Calculations on antifluorite Ir₂P with r2SCAN + Boltzmann transport (remark: this method missed its lab check; the lattice has imaginary phonons at 295 K in one or more functionals) yield a carrier mean free path of the electrons at 295 K, as the ρλ product over the electron-phonon resistivity of 24.3 nm and a current-weighted mean electron scattering length λ_mfp at 295 K of 24.9 nm.
Calculations on C14 ReBe₂ with r2SCAN with spin–orbit coupling + Boltzmann transport (remark: the same calculation in r2SCAN missed its lab check) yield an a-axis electron mean free path at 295 K, ρλ/ρph of 6.02 nm, an electron mean free path in the c direction at 295 K, as the ρλ product over the electron-phonon resistivity of 6.09 nm, an a-axis electron mean free path at 295 K (current-weighted average) of 6.42 nm and a c-axis electron mean free path at 295 K (current-weighted average) of 6.68 nm.
With r2SCAN + Boltzmann transport, we obtain for B2 ScAl in Pm3̄m, cubic (remark: this method missed its lab check) a carrier mean free path of the electrons at 295 K, as the ρλ product over the electron-phonon resistivity of 13.6 nm and a current-weighted mean electron scattering length λ_mfp at 295 K of 13.9 nm.
Calculations on B2 ScPd with PBEsol + Boltzmann transport (remark: the same calculation in r2SCAN missed its lab check) yield a carrier mean free path of the electrons at 295 K, as the ρλ product over the electron-phonon resistivity of 6.55 nm and a current-weighted mean electron scattering length λ_mfp at 295 K of 7.08 nm.
Calculations on C15 Al₂La with PBEsol + Boltzmann transport (remark: the same calculation in r2SCAN missed its lab check; the mean free path is too short for Boltzmann transport to be reliable) yield a carrier mean free path of the electrons at 295 K, as the ρλ product over the electron-phonon resistivity of 3.12 nm and a current-weighted mean electron scattering length λ_mfp at 295 K of 3.65 nm.
With RPBE + Boltzmann transport, we obtain for L12 ScRh₃ (remark: the same calculation in r2SCAN missed its lab check) a carrier mean free path of the electrons at 295 K, as the ρλ product over the electron-phonon resistivity of 4.69 nm and a current-weighted mean electron scattering length λ_mfp at 295 K of 5.97 nm.
Calculations on ScNi₂Si₂ in I4/mmm, tetragonal with r2SCAN + Boltzmann transport (remark: this method missed its lab check) yield an a-axis electron mean free path at 295 K, ρλ/ρph of 5.46 nm, an electron mean free path in the c direction at 295 K, as the ρλ product over the electron-phonon resistivity of 6.03 nm, an a-axis electron mean free path at 295 K (current-weighted average) of 6.41 nm and a c-axis electron mean free path at 295 K (current-weighted average) of 6.96 nm.
Calculations on HfRh3 in Pm-3m with PBEsol + Boltzmann transport (remark: the same calculation in r2SCAN missed its lab check) yield a carrier mean free path of the electrons at 295 K, as the ρλ product over the electron-phonon resistivity of 6.41 nm and a current-weighted mean electron scattering length λ_mfp at 295 K of 7.87 nm.
With r2SCAN + Boltzmann transport, we obtain for hcp Ru in P63/mmc an a-axis electron mean free path at 295 K, ρλ/ρph of 7.34 nm, an electron mean free path in the c direction at 295 K, as the ρλ product over the electron-phonon resistivity of 7.04 nm, an a-axis electron mean free path at 295 K (current-weighted average) of 8.98 nm and a c-axis electron mean free path at 295 K (current-weighted average) of 8.51 nm.